crystal & system & functional & remark & electron affinity [eV] \\
\hline
Bi$_{2}$Te$_{2}$Se & freestanding sheet, +0.75% in-plane biaxial strain & PBE+rVV10L & - & 4.7 \\
SnHfSeS$_{3}$ & freestanding sheet, -0.8% in-plane uniaxial strain perpendicular to the shortest lattice vector & revPBE & - & 6.0 \\
PtO$_{2}$ (platinum dioxide) & freestanding sheet & HSE06@PBE & - & 4.8 \\
SnO & sheet, +2.4% uniaxial strain in its plane, at right angles to a shortest lattice vector & PBEsol & - & 2.5 \\
PbSnSSe & freestanding sheet, -0.75% in-plane biaxial strain & LDA & doubtful & 3.6 \\
MoSeTe & freestanding sheet & LDA & - & 3.9 \\
HfZrS4 & sheet & LDA & - & 5.5 \\
LiSbSeTe & sheet & revPBE+D3(BJ) & - & 3.8 \\
GeSnSSe$_{3}$ & freestanding sheet, fixed TiSnSSe$_{3}$ cell & HSEsol & doubtful: the step to a band edge, which was taken from another method's bands, may not hold here & 5.4 \\
BiSbSTe2 & sheet & PBE+SOC & - & 4.7 \\
GeSSe & sheet, +1.2% uniaxial strain in its plane, at right angles to a shortest lattice vector & HSE06 & doubtful & 5.5 \\
MnBr$_{2}$ (manganese(II) bromide) & freestanding sheet & PBE & not the ground state & 4.4 \\